Simulation summary

A neutral Cu monovacancy in Cu₂H₂NaO₁₀Se₂ in C2/m (supercell of 34 atoms) was studied in r2SCAN, where its net spin moment of the cell equals 1 μB and its largest spin moment on one atom equals 0.353 μB.